DFT results

We ran HISS on AuAlSnSe4 [No. 82] (remark: without LO-TO splitting) and found that its top zone-centre optical mode is 372 1/cm. When CsGeSbCl6 [No. 149] is calculated with MACE-MPA-0 (machine-learned potential) (remark: without LO-TO splitting), the top zone-centre optical mode is 253 1/cm. We ran r²SCAN on Li3N [P6/mmm] (+2% biaxial strain in the (0001) plane, other dimensions held) (remark: without LO-TO splitting) and found that its top zone-centre optical mode is 683 1/cm. When Zr5Zn4Al [P4/mmm] is calculated with GGA-PBEsol (remark: without LO-TO splitting), the top zone-centre optical mode is 300 1/cm. We ran MACE-MPA-0 (machine-learned potential) on Nb8CuNi3 [No. 12] (remark: without LO-TO splitting) and found that its top zone-centre optical mode is 223 1/cm. When V2WSi6 [C222] is calculated with GGA-PBEsol (remark: without LO-TO splitting), the top zone-centre optical mode is 450 1/cm. We ran GGA-PBEsol on SnGe4SiN8 [No. 82] (remark: without LO-TO splitting) and found that its top zone-centre optical mode is 857 1/cm. When Pd6Te [No. 166] is calculated with GFN1-xTB (tight binding) (remark: without LO-TO splitting), the top zone-centre optical mode is 187 1/cm. We ran MACE-MPA-0 (machine-learned potential) on Co3NiCu2 [No. 38] (remark: without LO-TO splitting) and found that its top zone-centre optical mode is 245 1/cm. We ran PET-OMat-S (machine-learned potential) on V2Ni [No. 139] (remark: without LO-TO splitting) and found that its top zone-centre optical mode is 266 1/cm. When Mo3MnIn2C2 [No. 156] is calculated with PET-OMat-S (machine-learned potential) (remark: without LO-TO splitting), the top zone-centre optical mode is 584 1/cm. We ran GGA-PBEsol on Pb2Zn3S2Se3 [No. 44] (remark: without LO-TO splitting) and found that its top zone-centre optical mode is 288 1/cm. We ran GGA-PBEsol on Y5SiS4 [No. 87] (remark: without LO-TO splitting) and found that its top zone-centre optical mode is 345 1/cm. When Co3CuInSb [No. 156] is calculated with SevenNet-l3i5 (machine-learned potential) (remark: without LO-TO splitting), the top zone-centre optical mode is 216 1/cm. We ran MACE-MPA-0 (machine-learned potential) on Hf2FeSi [No. 38] (remark: without LO-TO splitting) and found that its top zone-centre optical mode is 325 1/cm. We ran GGA-PBEsol on Cs3RbOCl2 [No. 71] (remark: without LO-TO splitting) and found that its top zone-centre optical mode is 213 1/cm. When RhZn7 [No. 225] is calculated with GGA-PBEsol (remark: without LO-TO splitting), the top zone-centre optical mode is 227 1/cm. When Hf2V [No. 12] is calculated with GGA-PBEsol (remark: without LO-TO splitting), the top zone-centre optical mode is 247 1/cm. We ran PET-MAD-S 1.6 (machine-learned potential) on La2HfRh4Sn3 [No. 115] (remark: without LO-TO splitting) and found that its top zone-centre optical mode is 212 1/cm. We ran r²SCAN on a nanosheet of SnMgSSe (remark: without LO-TO splitting) and found that its top zone-centre optical mode is 448 1/cm. We ran GGA-PBEsol on Pt3PdIn2 [P4/mmm] (remark: without LO-TO splitting) and found that its top zone-centre optical mode is 184 1/cm. When TaNbAs2 [No. 44] (+2.4% biaxial strain in the (001) plane) is calculated with r²SCAN (remark: without LO-TO splitting), the top zone-centre optical mode is 253 1/cm. When HfV3C3Si [No. 160] is calculated with MACE-MPA-0 (machine-learned potential) (remark: without LO-TO splitting), the top zone-centre optical mode is 602 1/cm. When Hf2VTe6 [No. 12] is calculated with rVV10 (remark: without LO-TO splitting), the top zone-centre optical mode is 209 1/cm.